Computed values

Task: estimate the ωB97M-V//ωB97X-D3(BJ) result for gaseous FeCp(SiH3)(CO) (name: carbonyl(cyclopentadienyl)(silyl)iron) (remark: not checked against measurements).
Answer: IE_v 7.82 eV, vertical electron affinity (VEA) 1.20 eV, adiabatic electron affinity (AEA) 1.52 eV and anion VDE 1.74 eV